Simulation summary

compound; symmetry; case; functional; result
tetragonal Zn5V4(101) slab; No. 139; terminated by V2Zn over VZn2 and, on the other side, terminated by VZn2 over VZn2; DFT-r2SCAN; "average surface energy 1.89 J/m^2; mean tensile surface stress averaged over in-plane directions 1.4 N/m"
monoclinic WCdSr2O6(001) slab; No. 14; terminated by O over 2 Sr and, on the other side, terminated by 2 O over CdW; DFT-r2SCAN; "average surface energy 1.15 J/m^2; filled surface-state level above Ev 0.50 eV; mean tensile surface stress averaged over in-plane directions 1.1 N/m"
tetragonal CuDySb2(001) slab; No. 129; terminated by 2 Sb over Dy and, on the other side, terminated by Dy over Sb; DFT-r2SCAN; "average surface energy 0.94 J/m^2; mean tensile surface stress averaged over in-plane directions -0.1 N/m"
orthorhombic Ta3B4(011) slab; No. 71; terminated by B over B and B and, on the other side, terminated by Ta over Ta and Ta; DFT-r2SCAN; "average surface energy 3.70 J/m^2; mean tensile surface stress averaged over in-plane directions 3.1 N/m"
monoclinic Sc8As4S3(110) slab; No. 12; terminated by 3 Sc (out of 4 Sc) over As2S2 and, on the other side, terminated by Sc (out of 4 Sc) over As2S; DFT-r2SCAN; "average surface energy 1.44 J/m^2; mean tensile surface stress averaged over in-plane directions -0.5 N/m"
rhombohedral Nb6LuCl18(10-11) slab; No. 148; terminated by Cl over Lu and, on the other side, terminated by Cl over 2 Cl; r2SCAN+rVV10; "average surface energy 0.37 J/m^2; mean tensile surface stress averaged over in-plane directions -0.1 N/m"
tetragonal Ga2Cu4TiSc(001) slab; No. 123; terminated by ScGa over 2 Cu and, on the other side, terminated by 2 Cu over TiGa; DFT-r2SCAN; "average surface energy 1.65 J/m^2; mean tensile surface stress averaged over in-plane directions 3.0 N/m"
Sc2ZrZnN; P4/mmm; (101) surface, ending in ScZnN over ScZr and, on the other side, ending in ScZr over ScZnN; DFT-r2SCAN; "average surface energy 2.09 J/m^2; mean tensile surface stress averaged over in-plane directions 1.5 N/m"
ScCo3B2; P6/mmm; (10-10) surface, ending in B over 2 Co and, on the other side, ending in ScCo over B; DFT-r2SCAN; "average surface energy 2.54 J/m^2; mean tensile surface stress averaged over in-plane directions 0.2 N/m"
Zr5Si2Te; I4/mcm; (101) surface, ending in Zr over Te and, on the other side, ending in Si over Zr; DFT-r2SCAN; "average surface energy 1.95 J/m^2; mean tensile surface stress averaged over in-plane directions 1.6 N/m"
tetragonal Bi5SnLa8(101) slab; No. 82; terminated by LaBi over 2 La and, on the other side, terminated by Bi over La, Bi and 2 La; r2SCAN+rVV10; "average surface energy 0.97 J/m^2; mean tensile surface stress averaged over in-plane directions 0.4 N/m"
In2O(PO4); P-1; (001) surface, ending in O over In and, on the other side, ending in O over In and In; DFT-r2SCAN; "average surface energy 0.88 J/m^2; filled surface-state level above Ev 0.30 eV; bulk CBM minus lowest unoccupied surface-state energy 0.70 eV; mean tensile surface stress averaged over in-plane directions 0.6 N/m"